{"formula": "2H-WSSe", "sg": "P63mc", "case": "sheet, 1 layer thick", "xc": "MACE-MPA-0+D3(BJ) (machine-learned potential)", "cleavage energy [J/m²]": 0.5}
{"formula": "TiIrO4", "sg": "P21/c", "xc": "MACE-MPA-0 (machine-learned potential)", "formation energy from the elements [eV atom⁻¹]": -1.9}
{"formula": "cubic titanium monocarbide", "case": "N_C defect, substituted fraction x = 1/27", "xc": "SevenNet-0 (machine-learned potential)", "ΔE_sub [eV]": -2.0}
{"formula": "Sn2SiGeC4", "sg": "P-4m2", "case": "neutral Sn_Si defect, 32-atom simulation cell", "xc": "PBEsol", "calculated widest band gap in the vicinity of the Fermi level [eV]": 1.260, "calculated energy of the lowest unoccupied state relative to the highest occupied state [eV]": 1.260}
{"formula": "TaN", "case": "(10-10) film, about 8 Å thick", "xc": "PBE", "mean density of states in a window of roughly ±0.2 eV centred on E_F [states/eV per atom]": 0.385}
{"formula": "In2GaAsSb2", "sg": "Imm2", "case": "(010)-oriented surface, 6.7 Å thick film", "xc": "PBE", "specific surface energy [J/m²]": 0.4}
{"formula": "lead(II) sulfite", "sg": "P21/m", "case": "(010)-oriented surface, 5.4 Å thick film", "xc": "LAK", "calculated band-gap energy [eV]": 3.7}
{"formula": "Zn2TeSe", "sg": "Cm", "xc": "r²SCAN", "formation energy from the elements [eV atom⁻¹]": -0.7}
{"formula": "Ga2Al2SiO8", "sg": "C2/m", "case": "(001)-oriented surface, 22.3 Å thick film", "xc": "PBEsol", "specific surface energy [J/m²]": 1.8}
{"formula": "diamond cubic silicon", "case": "(111)-oriented surface, H-capped slab of thickness 9.5 Å", "xc": "TPSS", "remark": "doubtful: it includes the strain energy of another functional's geometry", "E_surf with the bulk solid and H2 molecules as reference states [J/m²]": 0.032}
{"formula": "GaB3As3Sb", "sg": "Pmm2", "case": "neutral V_B defect (site 2 of 3), 32-atom cell, μ_i = μ_i(pure element)", "xc": "PET-OMAD-S+D3(BJ) (machine-learned potential)", "E_f [eV]": 0.6}
{"formula": "chalcopyrite copper aluminum sulfide", "xc": "PBE+D3", "remark": "doubtful: it includes the strain energy of another functional's geometry", "formation energy from the elements [eV atom⁻¹]": -0.9}
{"formula": "LaTaN2O", "sg": "Fmmm", "case": "(110)-oriented surface, 8.4 Å thick film", "xc": "PBEsol", "ionization energy [eV]": 4.7}
{"formula": "SnGeSTe", "sg": "R3m", "case": "(11-20)-oriented surface, 4.2 Å thick film", "xc": "LDA", "CBM depth below vacuum [eV]": 4.1}
{"formula": "W4S5Te3", "sg": "P3m1", "case": "Mo_W defect (site 4 of 4), substituted fraction x = 1/12", "xc": "PBE+D3(BJ)", "ΔE_sub [eV]": -0.2}
{"formula": "Zn5Se2Te3", "sg": "R3m", "case": "(11-20)-oriented surface, 6.3 Å thick film", "xc": "PBEsol", "calculated band-gap energy [eV]": 1.6}
{"formula": "TlGaTeS", "sg": "R3m", "case": "sheet, 4L", "xc": "PBE+D3(BJ)", "workfunction [eV]": 4.6}
{"formula": "SnGeSi2O8", "sg": "C2/m", "xc": "PBEsol", "calculated widest band gap in the vicinity of the Fermi level [eV]": 2.532, "calculated energy of the lowest unoccupied state relative to the highest occupied state [eV]": 2.532}
{"formula": "wurtzite beryllium selenide", "sg": "P63mc", "case": "(11-20)-oriented surface, 11.0 Å thick film", "xc": "rSCAN", "ionization energy [eV]": 6.4}
{"formula": "Ge5SiN8", "sg": "I-4", "case": "Bi_Ge defect (site 2 of 2), 10% Bi doping", "xc": "PBE", "remark": "doubtful: the moment doesn't fit the electron count, so bands are partly filled on this k-mesh", "total spin magnetic moment of the cell [μ_B]": 0.778, "largest atomic spin magnetic moment [μ_B]": 0.101}
{"formula": "CdHgSe2", "sg": "P1", "case": "neutral V_Se defect (site 4 of 6), 24-atom simulation cell", "xc": "PBEsol", "average nearest-neighbor outward relaxation at the defect site [angstrom]": -0.088, "maximum displacement of a host atom from its unrelaxed position [angstrom]": 1.584}
{"formula": "elpasolite (dipotassium sodium hexafluoroaluminate)", "case": "(110)-oriented surface, 5.7 Å thick film", "xc": "r²SCAN", "ionization energy [eV]": 7.7}
{"formula": "SnSi2Ge3", "sg": "I-4m2", "xc": "PBEsol", "frequency of the lowest Γ-point optical mode (negative values denote imaginary frequencies) [cm-1]": 57.87}
{"formula": "titanium monosilicide", "case": "(010) film, ~8 Å thick, outermost Ti replaced by Zr", "xc": "PBEsol", "mean nearest-neighbour (NN) spacing [angstrom]": 2.629, "thickness t measured between outermost atomic centres [angstrom]": 6.887, "nearest-neighbour distance from a substitution site to the rest of the slab [angstrom]": 2.647}